Computed values

| Formula | Space group | System | Functional | Remark | Result | experimental value |
|---|---|---|---|---|---|---|
| CsLuGaF$_{7}$ | Amm2 | - | SOGGA | doubtful | hole eff. mass (directional harmonic avg.) 3.913 m_e | - |
| MgAl2Si2 | P-3m1 | - | AM05 | - | enthalpy of formation 0.0 eV/atom | - |
| Tl$_{2}$H$_{2}$I$_{3}$Br | Fmm2 | +1% biaxial strain in (001), no Poisson relaxation | DFT (PBEsol) | without LO-TO splitting | highest-frequency Γ mode without LO–TO splitting 1141 cm⁻¹ | - |
| Ga$_{2}$O$_{3}$ | R-3 | - | B1WC | - | calculated smallest direct gap 4.567 eV | Ga2O3 (β, C2/m): smallest direct gap = 4.9 eV (ARPES) |
| Sb$_{2}$S | P4/nmm | - | rVV10 | - | lowest ω$_{opt}$(Γ) (< 0 if imaginary) -69.80 cm⁻¹ | - |
| TaNb$_{5}$Si$_{4}$ | P4/m | - | HSE06 hybrid DFT | - | density of states within about 0.4 eV of the Fermi energy 0.431 states/eV per atom; highest zone-center phonon frequency of the computed cell 480.6 cm⁻¹; mixing energy relative to Nb$_{3}$Si$_{2}$ and Ta$_{3}$Si$_{2}$ in the P4/mbm structure -12.50 meV atom⁻¹ | - |
| BaSiN$_{2}$ | I-42d | - | DFT (PBEsol) | - | hole eff. mass (directional harmonic avg.) 0.752 m_e; G$_{VRH}$ 44.82 GPa; E$_{Hill}$ 121.5 GPa; C$_{11}$ 265.2 GPa; C$_{12}$ 72.38 GPa | - |
| Zn$_{3}$HgSe$_{4}$ | Cm | - | DFT (PBEsol) | - | enthalpy of formation -0.5 eV/atom | - |
| CaPdO$_{3}$ | P6$_{3}$22 | - | r2SCAN meta-GGA | - | enthalpy of formation -1.7 eV/atom | - |
| MgCd$_{3}$O$_{4}$ | P-43m | - | DFT (PBEsol) | - | lowest ω$_{opt}$(Γ) (< 0 if imaginary) 78.75 cm⁻¹; direction-averaged lattice contribution to the thermal conductivity at room temperature 10.20 W/(m K); average lattice thermal conductivity of the isotopically pure crystal at room temperature 10.58 W/(m K) | - |
| BaSrPCl | R3m | - | r2SCAN meta-GGA | without LO-TO splitting | highest-frequency Γ mode without LO–TO splitting 236 cm⁻¹ | - |
| FrAu$_{3}$S$_{2}$ | P-3m1 | - | PET-MAD-S 1.6 (machine-learned potential) | - | enthalpy of formation -0.6 eV/atom | - |
| CaLa$_{2}$Ir | R-3m | - | PET-OMat-S (machine-learned potential) | - | lowest ω$_{opt}$(Γ) (< 0 if imaginary) 50.62 cm⁻¹ | - |
| CuInPbTe$_{3}$Se | P1 | in the unit cell of CuInSnTe$_{3}$Se | HSE06 hybrid DFT | doubtful | calculated smallest direct gap 0.387 eV | - |
| RuNi$_{2}$Si$_{3}$ | P4/mmm | - | DFT (PBEsol) | - | bulk modulus B$_{0}$ 221 GPa | - |
| TaMo4CN4 | P3m1 | - | HSE06 hybrid DFT | - | calculated electronic band gap 0.0 eV | - |
| Fr2CsAgF6 | Fm-3m | - | r2SCAN meta-GGA | - | density of states within about 0.2 eV of the Fermi energy 0.931 states/eV per atom | - |
| MoPt$_{2}$Cu | P4/mmm | - | SevenNet-l3i5 (machine-learned potential) | - | lowest ω$_{opt}$(Γ) (< 0 if imaginary) 85.13 cm⁻¹ | - |
| SnSi2Ge3 | P3m1 | -0.5% biaxial strain in the (0001) plane | AM05 | - | density of states within about 0.2 eV of the Fermi energy 0.088 states/eV per atom; total energy per atom referenced to zero strain 0.590 meV atom⁻¹; average in-plane stress (tensile positive) -0.752 GPa | - |
| MoBr3 | R-3c | - | PBEsol+DMFT | not the ground state | largest paramagnetic-state d-shell local moment at long times 2.811 μB; maximum short-time (τ = 0) d-shell moment 3.030 μB | - |
| LaCo2PbSi | I4mm | - | r2SCAN meta-GGA | - | density of states within about 0.2 eV of the Fermi energy 0.605 states/eV per atom | - |
| TaGa | Cmcm | - | HSE12 | - | calculated electronic band gap 0.0 eV | - |
| LaCuGe$_{3}$ | I4mm | - | HSE06 hybrid DFT | - | enthalpy of formation -0.5 eV/atom | - |
| MgNi2Al | P63/mmc | - | DFT (PBEsol) | - | bulk modulus B$_{0}$ 107 GPa | - |